First-principles data

Calculations on Na2MgSiO4 in Pna21 with DFT-r2SCAN yield an average on-site harmonic force constant for sodium of 64 N/m, an average on-site harmonic force constant for magnesium of 236 N/m, an average on-site harmonic force constant for silicon of 733 N/m and an average on-site harmonic force constant for oxygen of 283 N/m.
With r²SCAN+rVV10, we obtain for perovskite ZrBaS$_3$ an average on-site harmonic force constant for barium of 60 N/m, an average on-site harmonic force constant for zirconium of 162 N/m and an average on-site harmonic force constant for sulfur of 103 N/m.
Calculations on GaInS$_3$ in P6$_1$, hexagonal with DFT-r2SCAN yield an average on-site harmonic force constant for indium of 138 N/m, an average on-site harmonic force constant for gallium of 188 N/m and an average on-site harmonic force constant for sulfur of 136 N/m.
Calculations on Rb2Ge2S5 in C2/c with r²SCAN+rVV10 yield an average on-site harmonic force constant for rubidium of 28 N/m, an average on-site harmonic force constant for germanium of 274 N/m and an average on-site harmonic force constant for sulfur of 135 N/m.
With DFT-r2SCAN, we obtain for Sr10MgRu4O20 in I4/m an average on-site harmonic force constant for strontium of 108 N/m, an average on-site harmonic force constant for magnesium of 198 N/m, an average on-site harmonic force constant for ruthenium of 562 N/m and an average on-site harmonic force constant for oxygen of 170 N/m.
With r²SCAN+U, we obtain for O3-type FeNaO$_2$ an average on-site harmonic force constant for sodium of 78 N/m, an average on-site harmonic force constant for iron of 233 N/m and an average on-site harmonic force constant for oxygen of 172 N/m.
With DFT-r2SCAN, we obtain for AgSr$_2$F$_6$ in Cmce, orthorhombic an average on-site harmonic force constant for silver of 226 N/m, an average on-site harmonic force constant for strontium of 132 N/m and an average on-site harmonic force constant for fluorine of 83 N/m.
With r²SCAN+rVV10, we obtain for ordered CdSe$_{0.25}$S$_{0.75}$ in R3m, rhombohedral an average on-site harmonic force constant for cadmium of 96 N/m, an average on-site harmonic force constant for selenium of 130 N/m and an average on-site harmonic force constant for sulfur of 125 N/m.
With r²SCAN+rVV10, we obtain for Ag2ZnSnTe2S2 in Fmm2 an average on-site harmonic force constant for silver of 52 N/m, an average on-site harmonic force constant for zinc of 82 N/m, an average on-site harmonic force constant for tin of 164 N/m, an average on-site harmonic force constant for tellurium of 111 N/m and an average on-site harmonic force constant for sulfur of 119 N/m.
Calculations on In4As3P in P-43m with r²SCAN+rVV10 yield an average on-site harmonic force constant for indium of 134 N/m, an average on-site harmonic force constant for arsenic of 156 N/m and an average on-site harmonic force constant for phosphorus of 155 N/m.
Calculations on CrMnF$_4$ in P2$_1$/c, monoclinic with r²SCAN+U yield an average on-site harmonic force constant for manganese of 160 N/m, an average on-site harmonic force constant for chromium of 233 N/m and an average on-site harmonic force constant for fluorine of 102 N/m.
With DFT-r2SCAN, we obtain for PrMgNi4 in F-43m an average on-site harmonic force constant for praseodymium of 153 N/m, an average on-site harmonic force constant for magnesium of 73 N/m and an average on-site harmonic force constant for nickel of 107 N/m.
Calculations on TaS$_4$ in C2/c, monoclinic with r²SCAN+rVV10 yield an average on-site harmonic force constant for tantalum of 386 N/m and an average on-site harmonic force constant for sulfur of 179 N/m.
Calculations on LaFeN2 in P3121 with DFT-r2SCAN yield an average on-site harmonic force constant for lanthanum of 154 N/m, an average on-site harmonic force constant for iron of 292 N/m and an average on-site harmonic force constant for nitrogen of 180 N/m.
With r²SCAN+U, we obtain for VCrSrO$_5$ in C2/c, monoclinic an average on-site harmonic force constant for strontium of 121 N/m, an average on-site harmonic force constant for chromium of 307 N/m, an average on-site harmonic force constant for vanadium of 776 N/m and an average on-site harmonic force constant for oxygen of 232 N/m.
With r²SCAN+U, we obtain for Ta$_2$NiTe$_2$O$_{10}$ in P-1, triclinic an average on-site harmonic force constant for nickel of 156 N/m, an average on-site harmonic force constant for tantalum of 561 N/m, an average on-site harmonic force constant for tellurium of 386 N/m and an average on-site harmonic force constant for oxygen of 231 N/m.